{"formula": "amorphous SiO2 slab bearing 4.1 OH per square nanometer of surface", "case": "band of the symmetric C-H stretch of CH3 bonded to C (2 modes per cell) at the reacting site after the step O-H* + Hf(NEtMe)4 → O-Hf(NEtMe)3* + HNEtMe, 1.5 nm² cell", "xc": "rev-vdW-DF2", "remark": "not checked against measurements; one small patch, and a learned potential made the glass; the product may have lower forms", "infrared intensity per cell for polarization perpendicular to the surface [km/mol]": 6.7}
{"formula": "bare Ru(0001)", "case": "reaction [C6H13S]* + Ru(tmm)(CO)3 → [C6H13S]Ru(tmm)(CO)2* + CO (Ru(tmm)(CO)3 = tricarbonyl(trimethylenemethane)ruthenium) at a full inhibitor layer of hexanethiol (bound by HexSH → C6H13S* + ½ H2; 5.7 per nm²), 1.57 nm² cell", "xc": "optB88-vdW//r2SCAN+rVV10", "remark": "not checked against measurements; a higher saddle may lie on the way; from a constrained structure, not a true saddle", "TS energy relative to separated reactants [eV]": 2.62, "transition-state energy relative to the adsorbed state [eV]": 3.03}
{"formula": "hydroxylated monoclinic HfO2 (-111) facet with 2.3 terminal OH and 2.3 μ-OH groups per nm²", "case": "surface Hf atom (bonded to 6 O, and to F of the adsorbate; 1.9 Å below the adsorbate-free surface's top heavy atom) beside intact adsorbed SF6, coverage 0.76 per nm²", "xc": "HSE06 ΔSCF on r2SCAN+rVV10 geometries", "remark": "its lab check passed, but had no case like this; its calibration, in a metal, may not carry over; less sure for a transition metal in a compound", "Hf 4f7/2 XPS binding energy referred to the vacuum level of the surface before adsorption and calibrated to a single measured peak [eV]": 21.23}
{"formula": "Si0.5Ge0.5(100)-(2×1):H with one H per dimer atom", "case": "O atom (bonded to 2 Si of the surface) of reacted N2O (split into N2 (with no bond to the surface) and O (on Si)), coverage 0.82 per nm²", "xc": "r2SCAN+rVV10", "remark": "one random arrangement of the alloy; other products may be lower", "distance from O to the nearest surface Si atom [Å]": 1.64, "longest O–Si bond length to the surface [Å]": 1.65, "height along the surface normal, measured from the adsorbate-free slab's topmost heavy atom [Å]": -0.1}
{"formula": "Sb(NMe2)3 adsorbed on bare Cu(111)", "case": "coverage 1.14 per nm², intact", "xc": "vdW-DF2", "shortest Sb-Cu bond length between adsorbate and surface [Å]": 2.71}
{"formula": "a-GaZnO (Ga:Zn = 1:5)", "case": "Zn atom (neighbours O at 1.89, 1.90 and 2.00 Å; nearest metal Zn at 2.65 Å; 1.94 Å from the defect) at an O vacancy (charge +1; the missing O was bonded to 4 Zn; nearest metals Zn at 1.8 Å, Zn at 1.9 Å, Zn at 2.0 Å, Zn at 2.4 Å and Zn at 3.1 Å)", "xc": "LAK on r2SCAN geometries", "remark": "a learned potential made the glass; this form is never the stable one in HSE06", "s contribution to the local spin moment in the PAW sphere [electrons]": 0.044, "p-orbital spin population in the atom's PAW sphere [electrons]": 0.059, "l = 2 spin population in the atom's PAW augmentation sphere [electrons]": 0.013}
{"formula": "wurtzite aluminum nitride", "sg": "P63mc", "case": "Co atom occupying an Al lattice site, in its lowest form at each charge", "xc": "DD-r2SCAN", "remark": "not checked against measurements", "relaxation volume for q = -1, EF at the VBM [Å³]": 4.4, "relaxation volume ΔV_rel of the -1 charge state, Fermi energy at the conduction band edge [Å³]": -2.6, "biaxial strain coefficient of the formation energy ((001) plane, tensile strain positive) in charge state -1, Fermi energy at the valence-band maximum [meV/%]": -198, "∂E_form/∂ε for [100] uniaxial loading with free lateral relaxation, tensile strain positive, charge -1, Fermi energy at the VBM [meV/%]": -71}
{"formula": "amorphous In-Ga-Zn oxide (In:Ga:Zn = 1:3:2)", "case": "Zn atom (bonded to 5 O; 3.38 Å from the defect) at interstitial H (charge -1; as H on metal; nearest metals Ga at 1.6 Å, Zn at 2.0 Å, Ga at 2.6 Å, Ga at 2.9 Å and Ga at 3.0 Å)", "xc": "DFT-r2SCAN", "remark": "such values missed their lab check; a learned potential made the glass; usually not the lowest form at this charge", "⁶⁷Zn NQCC (C_Q) [MHz]": 28.0, "EFG asymmetry parameter η": 0.34}